compound  space group  system  method  remark  result
Sr2AgP  R-3m  -  PET-OMat-S (machine-learned potential)  -  volume per atom 33.5 Å3/atom
SiCl4 (tetrachlorosilane)  I-42m  same cell size and shape as SiBr4  HSE06+D3  -  frequency of the lowest Γ-point optical mode (negative values denote imaginary frequencies) 17.26 cm^-1
GaAlS2Se  Cm  +2.4% uniaxial strain along [010]  r²SCAN  -  volume per atom 23.4 Å3/atom
Rb3LuBr6  R-3  -  PBEsol  -  elastic constant C33 13.96 GPa; elastic constant C44 4.24 GPa; Poisson's ratio (Hill) 0.350; longitudinal acoustic velocity (polycrystalline average) 2.142 km s⁻¹; transverse elastic wave velocity in the polycrystal 1.030 km s⁻¹; θD from the mean sound velocity 101.5 K
BaZnIn3  I-4m2  -  HISS  -  elastic constant C33 80.74 GPa; elastic constant C44 18.38 GPa; Poisson's ratio (Hill) 0.285; longitudinal acoustic velocity (polycrystalline average) 3.309 km s⁻¹; transverse elastic wave velocity in the polycrystal 1.815 km s⁻¹; θD from the mean sound velocity 198.8 K
HRhS2  Pmn21  -  PET-OMAD-S+D3(BJ) (machine-learned potential)  -  heat of formation -0.46 eV per atom
InGaSTe  P-3m1  biaxially strained by -1.5% in the (0001) plane, cell otherwise fixed  r2SCAN+D3(BJ)  -  frequency of the lowest Γ-point optical mode (negative values denote imaginary frequencies) 20.61 cm^-1
Mg5In  P-62m  -  PBEsol  -  300 K lattice-scattering resistivity in the basal plane 7.358 micro-ohm cm; c-axis ρe-ph at 300 K 7.568 micro-ohm cm; λe-ph 0.361; mean free path le of conduction electrons at 300 K 14.05 nm
GaAl4P2As3  I-4m2  uniaxial [110] strain of +1.5%  r²SCAN  -  E_strain 1.364 meV per atom; uniaxial stress (tension positive) 1.353 GPa
ReFePd  P3m1  -  PBEsol  not the ground state; doubtful  density of states within about 0.2 eV of the Fermi energy 0.967 states/eV per atom; Fermi velocity averaged over the Fermi surface 3.823 10⁵ m/s; GH 130.5 GPa; Young's modulus (Voigt–Reuss–Hill average) 339.4 GPa; elastic constant C11 520.7 GPa; elastic constant C12 232.5 GPa
Zr2Ir  I4/mmm  -  PET-MAD-S 1.6 (machine-learned potential)  without LO-TO splitting  highest phonon wavenumber at q = 0 (without LO–TO splitting) 239 cm^-1
SrBi2O4  C2/m  -  PET-OMAD-S+D3(BJ) (machine-learned potential)  without LO-TO splitting  highest phonon wavenumber at q = 0 (without LO–TO splitting) 650 cm^-1
Co3Al2Si  P4/mmm  -  HSE12  -  magnetic moment 0.36 μB/atom
Hf3WC4  Pm-3m  -  r²SCAN  -  Poisson's ratio (Hill) 0.212; longitudinal acoustic velocity (polycrystalline average) 6.411 km s⁻¹; transverse elastic wave velocity in the polycrystal 3.877 km s⁻¹; θD from the mean sound velocity 560.6 K
Hf3CuAl3Si2  P-62m  -  SCAN+rVV10  -  volume per atom 15.8 Å3/atom
YTi2N3  P-3m1  -  PBEsol  -  elastic constant C33 459.9 GPa; elastic constant C44 187.7 GPa; ħω_p (directional average) 5.225 eV; unscreened plasma energy in the basal plane 5.419 eV; Drude plasma energy ħω_p along the c axis 4.814 eV; (ρλ)_avg over directions 11.04 10⁻¹⁶ Ω m²
Hf3C2  R-3m  -  TM  -  heat of formation -0.90 eV per atom
Zr3CoNi2Zn3  P-62m  -  PBEsol  -  magnetic moment 0.03 μB/atom
KAlGeO4  I-4  -  r²SCAN  -  heat of formation -2.44 eV per atom
WTi2O6  C2  -  r²SCAN  -  magnetic moment 0.22 μB/atom
Au4Al3  I4/mmm  -  r²SCAN  -  frequency of the lowest Γ-point optical mode (negative values denote imaginary frequencies) 38.64 cm^-1
HfSi3O8  C2/m  -  PET-OMAD-S (machine-learned potential)  -  volume per atom 8.9 Å3/atom
Si4GeC3  P-43m  +1.6% isotropic strain within the (001) plane  PET-MAD-S 1.6 (machine-learned potential)  without LO-TO splitting  highest phonon wavenumber at q = 0 (without LO–TO splitting) 693 cm^-1
Hf2ZrTa3Ti6  Cmmm  -  PET-OMat-S (machine-learned potential)  -  K0 109 GPa